| crystal | space group | system | theory | remark | result |
|---|---|---|---|---|---|
| SmCuSb2 | P4/nmm | (100) surface, 4.3 Å film | GGA-PBEsol | - | work function Φ 3.72 eV |
| TaV3Ga2C2 | P3m1 | (11-20) surface, 5.9 Å film | GGA-PBEsol | - | surface energy per unit area 2.91 J/m2 |
| V6IrAu | Pm-3 | - | r²SCAN+SOC | - | N(E) within ~0.4 eV of EF 1.008 states/eV per atom |
| AuInTe2 | - | neutral Te-on-In antisite in a sheet, 32-atom cell, from the pure elements | vdW-DF-C09 | doubtful: it includes the strain energy of another functional's geometry | formation energy 2.17 eV |
| La2Cu2O5 | Pbam | point defect Fe_Cu, 1 in 8 | r²SCAN | doubtful | electron spin polarization in an energy window around EF 3.60 %; total magnetization of the cell 4.51 μB |
| Fe4Pt5Ni | P4/mmm | (110) surface, 7.6 Å film | r²SCAN | - | work function Φ 4.95 eV |
| Ir2PdGa3 | P4/mmm | (110) surface, 4.1 Å film | v2-sregTM | - | work function Φ 4.98 eV |
| K2H6PbO6 | R-3 | point defect S_O, 1 in 24 | HSE | - | substitution energy 2.09 eV |
| ordered In0.25Ga0.75Se0.875S0.125 | - | point defect Te_Se (site 1 of 7) in a sheet, 1 in 14 | HSE | - | computed largest Eg near the Fermi energy 2.505 eV; computed HOMO-LUMO gap 2.505 eV |
| ordered Sn0.2Ge0.8S0.2Se0.8 | R3m | (11-20) facet, 7.9 Å film | r²SCAN | - | computed E_gap 1.10 eV |
| La2FePdO6 | R-3 | - | PBEsol+U | not the ground state | N(E) within ~0.4 eV of EF 0.201 states/eV per atom; electron spin polarization in an energy window around EF -82.99 %; maximum local spin moment 4.019 μB |
| Sc10Ga3Bi3 | P-62m | neutral point defect V_Bi, 32-atom cell, from the pure elements | r²SCAN+rVV10 | - | formation energy 3.37 eV |
| Mo2N3 | Cm | (010) facet, 8.5 Å film | HSE | - | computed E_gap 0.36 eV |
| Mg2Hg4MnZnTe8 | I-42m | - | GGA-PBEsol | doubtful: the gap is so narrow that the bands may be inverted | electron effective mass m* 0.03 m0 |
| SrPd4In6 | I-42m | (001) facet, 10.0 Å film | WC | - | N(E) within ~0.2 eV of EF 0.594 states/eV per atom |
| SnMoTe4 | P-6m2 | neutral point defect Te_Sn, 24-atom cell, from the pure elements | HSE | doubtful: it includes the strain energy of another functional's geometry | formation energy 0.43 eV |